First-principles data

B2GP-PLYP-D3(BJ)//ωB97X-D3(BJ) run on the gas-phase dissociative electron attachment e⁻ + SiF2(NMe2) → SiF2 + NMe2⁻ (remark: not checked against measurements) finished: thermochemical threshold energy at 0 K = 1.65 eV
B2GP-PLYP-D3(BJ)//ωB97X-D3(BJ) run on the gas-phase dissociative ionization e⁻ + HfCl3(O2CH) → HfCl2(O2CH)⁺ + Cl + 2 e⁻ (remark: not checked against measurements) finished: thermochemical threshold energy at 0 K = 11.86 eV
PBE0-D3(BJ)//ωB97X-D3(BJ) run on the gas-phase dissociative ionization e⁻ + GeH3(SiMe3) → GeH2(SiMe3)⁺ + H + 2 e⁻ (remark: not checked against measurements) finished: thermochemical threshold energy at 0 K = 10.23 eV
PBE0-D3(BJ)//ωB97X-D3(BJ) run on gas-phase dissociative ionization e⁻ + HfF4(NMe3) → HfF4 + NMe3⁺ + 2 e⁻ (remark: not checked against measurements) finished: thermochemical threshold energy at 0 K = 8.70 eV
ωB97M-V//ωB97X-D3(BJ) run on dissociative electron capture by gaseous TeOF3 to give TeF3⁻ and atomic oxygen (remark: not checked against measurements) finished: thermochemical threshold energy at 0 K = -0.11 eV
CCSD(T)//ωB97X-D3(BJ) run on O⁻ + Re(NH2)⁺ ion-pair channel of gas-phase ReO(NH2) under electron impact (remark: not checked against measurements; some of this molecule's thresholds have a large triples correction) finished: thermochemical threshold energy at 0 K = 12.56 eV
PBE0-D3(BJ)//ωB97X-D3(BJ) run on dissociative electron capture by gaseous SiF2I to give SiFI⁻ and atomic fluorine (remark: not checked against measurements) finished: thermochemical threshold energy at 0 K = 3.38 eV
PBE0-D3(BJ)//ωB97X-D3(BJ) run on electron-impact dissociative attachment of AlF2I gas forming AlF2 and I⁻ (remark: not checked against measurements) finished: thermochemical threshold energy at 0 K = 0.44 eV
r²SCAN-D4//ωB97X-D3(BJ) run on gas-phase electron-impact dissociative ionization e + SF5Cl → SF5⁺ + Cl + 2e (remark: not checked against measurements) finished: thermochemical threshold energy at 0 K = 12.17 eV
B2GP-PLYP-D3(BJ)//ωB97X-D3(BJ) run on gas-phase electron-impact dissociative ionization e + CHBr3 → CHBr2⁺ + Br + 2e (remark: this method's mean absolute error is over its lab check's limit) finished: thermochemical threshold energy at 0 K = 10.53 eV
B2GP-PLYP-D3(BJ)//ωB97X-D3(BJ) run on the gas-phase dissociative electron attachment e⁻ + SbO(OH)2 → SbO(OH) + OH⁻ (remark: not checked against measurements) finished: thermochemical threshold energy at 0 K = -0.06 eV
PBE0-D3(BJ)//ωB97X-D3(BJ) run on dissociative electron capture by Ti(SH)4 in the gas phase giving Ti(SH)3 + SH⁻ (remark: not checked against measurements) finished: thermochemical threshold energy at 0 K = 0.83 eV
r²SCAN-D4//ωB97X-D3(BJ) run on gas-phase dissociative electron attachment e⁻ + ZnCl(OMe) → ZnCl + OCH3⁻ (remark: not checked against measurements) finished: thermochemical threshold energy at 0 K = 1.88 eV
B2GP-PLYP-D3(BJ)//ωB97X-D3(BJ) run on the gas-phase dissociative ionization e⁻ + Ru(Me-amd)2(CO) → Ru(Me-amd)2 + CO⁺ + 2 e⁻, Me-amd: N,N'-dimethylacetamidinato (remark: not checked against measurements) finished: thermochemical threshold energy at 0 K = 15.99 eV
B2GP-PLYP-D3(BJ)//ωB97X-D3(BJ) run on gas-phase dissociative ionization e⁻ + ZnMe2(NMe3) → ZnMe2 + NMe3⁺ + 2 e⁻ (remark: not checked against measurements) finished: thermochemical threshold energy at 0 K = 8.12 eV
B2GP-PLYP-D3(BJ)//ωB97X-D3(BJ) run on gas-phase dissociative electron attachment e⁻ + SnCl2(NMe2)2 → SnCl2(NMe2)⁻ + NMe2 (remark: not checked against measurements) finished: thermochemical threshold energy at 0 K = -0.95 eV
PBE0-D3(BJ)//ωB97X-D3(BJ) run on the gas-phase dissociative electron attachment e⁻ + IrBr4 → IrBr3 + Br⁻ (remark: not checked against measurements; a ground state's spin is unsure) finished: thermochemical threshold energy at 0 K = -1.33 eV
PBE0-D3(BJ)//ωB97X-D3(BJ) run on gas-phase dissociative electron attachment e⁻ + GaMe(NiPr2) → GaMe + NiPr2⁻ (remark: not checked against measurements) finished: thermochemical threshold energy at 0 K = 0.84 eV
B2GP-PLYP-D3(BJ)//ωB97X-D3(BJ) run on the gas-phase dissociative ionization e⁻ + GaHCl → GaH + Cl⁺ + 2 e⁻ (remark: not checked against measurements) finished: thermochemical threshold energy at 0 K = 15.82 eV
PBE0-D3(BJ)//ωB97X-D3(BJ) run on gas-phase dissociative ionization e⁻ + SiMe3(nBu) → SiMe2(nBu) + CH3⁺ + 2 e⁻ (remark: not checked against measurements) finished: thermochemical threshold energy at 0 K = 13.79 eV
PBE0-D3(BJ)//ωB97X-D3(BJ) run on gas-phase dissociative ionization e⁻ + SnCl4(OMe2) → SnCl4 + Me2O⁺ + 2 e⁻ (remark: not checked against measurements) finished: thermochemical threshold energy at 0 K = 9.92 eV
r²SCAN-D4//ωB97X-D3(BJ) run on the gas-phase ion-pair formation e⁻ + Mg(NH2) → Mg⁺ + NH2⁻ + e⁻ (remark: not checked against measurements) finished: thermochemical threshold energy at 0 K = 8.89 eV
r²SCAN-D4//ωB97X-D3(BJ) run on the gas-phase ion-pair formation e⁻ + W(vinyl)F5 → W(vinyl)F4⁺ + F⁻ + e⁻ (remark: not checked against measurements) finished: thermochemical threshold energy at 0 K = 9.20 eV
CCSD(T)//ωB97X-D3(BJ) run on electron-attachment-induced dissociation of gaseous WS into W⁻ and a neutral sulfur atom (remark: not checked against measurements; some of this molecule's thresholds have a large triples correction; includes a large, rough spin-orbit shift; a ground state's spin is unsure) finished: thermochemical threshold energy at 0 K = 4.05 eV